{"formula": "InY3O6", "sg": "R-3", "xc": "r2SCAN meta-GGA", "hole effective mass in the Fröhlich model [m0]": 5.3, "Fröhlich effective mass for electrons [m0]": 0.47}
{"formula": "epsilon-GaTe", "sg": "P-6m2", "xc": "r2SCAN and r2SCAN+rVV10", "high-frequency dielectric constant ε∞": 8.55, "vibrational part of the static dielectric constant": 1.69, "optical index n": 2.92, "birefringence Δn": 0.397, "below-gap reflectance": 0.240, "clamped-ion polarisability [Å³ per formula unit]": 10.4, "lab value": "GaTe (C2/m): electronic permittivity 6.2"}
{"formula": "MoMg3O6", "sg": "R3", "xc": "r2SCAN meta-GGA", "maximum phonon wavenumber [cm-1]": 814, "frequency of the highest longitudinal optical (LO) mode at the Γ point [cm-1]": 812, "DOS-weighted average phonon frequency ωav [cm-1]": 394, "Debye temp. (from avg. phonon frequency) [K]": 756, "width of the widest forbidden frequency range between phonon bands [cm-1]": 37, "ZPVE [meV per atom]": 73.3}
{"formula": "Ni2SrGe2", "sg": "I4/mmm", "xc": "r2SCAN meta-GGA", "root-mean-square displacement of Sr along one axis at 298 K [Å]": 0.097, "root-mean-square displacement of Ni along one axis at 298 K [Å]": 0.130, "root-mean-square displacement of Ge along one axis at 298 K [Å]": 0.122}
{"formula": "C7H2NBr2Cl", "sg": "P21/m", "xc": "r2SCAN+rVV10", "u_rms(N) along a at 298 K [Å]": 0.212, "N rms displacement from equilibrium along b, ⟨u_b²⟩^(1/2), at 298 K [Å]": 0.183, "√⟨u_c²⟩ of N at 298 K [Å]": 0.206, "u_rms(Br) along a at 298 K [Å]": 0.194, "Br rms displacement from equilibrium along b, ⟨u_b²⟩^(1/2), at 298 K [Å]": 0.153, "√⟨u_c²⟩ of Br at 298 K [Å]": 0.184}
{"formula": "ZnMn2Se4", "sg": "Fd-3m", "xc": "DFT (PBEsol)", "room-temperature resistivity [μΩ-cm]": 94}
{"formula": "SrZr3O4F6", "sg": "Fm-3m", "case": "at 600 K", "xc": "r2SCAN meta-GGA", "upper cut-off frequency enclosing 50% of the integrated spectral thermal conductivity κ(ω) for 100 nm grains [cm-1]": 76, "upper cut-off frequency enclosing 90% of the integrated spectral thermal conductivity κ(ω) for 100 nm grains [cm-1]": 284}
{"formula": "CrMg2SrN4", "sg": "Pmn2_1", "case": "at 600 K", "xc": "r2SCAN meta-GGA", "a-axis lattice thermal conductivity of a single 100 nm grain [W/mK]": 3.3, "intragrain lattice thermal conductivity along b for a grain size of 100 nm [W/mK]": 2.0, "lattice thermal conductivity along the c axis within a single 100 nm grain [W/mK]": 2.7}
{"formula": "AuLaSb2", "sg": "P4/nmm", "xc": "HSE06 + spin-orbit coupling", "undoped electrical conductivity over relaxation time at 300 K [×10¹⁸ per Ω m s]": 390, "undoped electrical conductivity over relaxation time at 600 K [×10¹⁸ per Ω m s]": 390, "undoped electrical conductivity over relaxation time at 900 K [×10¹⁸ per Ω m s]": 380}
{"formula": "ZrNa2Se3", "sg": "C2/m", "case": "at 300 K", "xc": "r2SCAN meta-GGA", "a-axis lattice thermal conductivity of a single 100 nm grain [W/mK]": 1.4, "intragrain lattice thermal conductivity along b for a grain size of 100 nm [W/mK]": 1.2, "lattice thermal conductivity along the c axis within a single 100 nm grain [W/mK]": 0.86}
{"formula": "WInO2", "sg": "C2/m", "xc": "r2SCAN+U", "root-mean-square displacement of In along one axis at 298 K [Å]": 0.118, "root-mean-square displacement of W along one axis at 298 K [Å]": 0.075, "root-mean-square displacement of O along one axis at 298 K [Å]": 0.089}
{"formula": "B2 IrAl", "sg": "Pm-3m", "xc": "r2SCAN meta-GGA", "unscreened plasma frequency [eV]": 4.4, "square root of the mean-square Fermi velocity [×10⁶ m/s]": 0.74, "logarithmic average phonon frequency ω_log [meV]": 15, "ħω̄_2 [meV]": 22, "Eliashberg function moment 2∫ω α²F(ω) dω [meV²]": 47, "phonon energy at which the cumulative electron-phonon coupling λ(ω) reaches half its total [meV]": 15}
{"formula": "Sc3ZnO", "sg": "Pm-3m", "xc": "r2SCAN meta-GGA", "unscreened plasma frequency [eV]": 3.0, "square root of the mean-square Fermi velocity [×10⁶ m/s]": 0.37, "logarithmic average phonon frequency ω_log [meV]": 27, "ħω̄_2 [meV]": 32, "Eliashberg function moment 2∫ω α²F(ω) dω [meV²]": 210, "phonon energy at which the cumulative electron-phonon coupling λ(ω) reaches half its total [meV]": 27}
{"formula": "Cr5B3", "sg": "I4/mcm", "case": "at 300 K", "xc": "r2SCAN meta-GGA", "median mean free path (MFP) of heat-conducting phonons [nm]": 150, "median heat-carrier speed [km/s]": 4.8, "τ_median of heat-conducting phonons [ps]": 32}
{"formula": "NiNaAsO4", "sg": "R-3", "xc": "r2SCAN+U", "root-mean-square displacement of Na along one axis at 298 K [Å]": 0.229, "root-mean-square displacement of Ni along one axis at 298 K [Å]": 0.083, "root-mean-square displacement of As along one axis at 298 K [Å]": 0.075, "root-mean-square displacement of O along one axis at 298 K [Å]": 0.137}
{"formula": "Cd4TeSe2S", "sg": "I-42m", "case": "at 300 K", "xc": "r2SCAN+rVV10", "upper cut-off frequency enclosing 50% of the integrated spectral thermal conductivity κ(ω) for 100 nm grains [cm-1]": 32, "upper cut-off frequency enclosing 90% of the integrated spectral thermal conductivity κ(ω) for 100 nm grains [cm-1]": 91}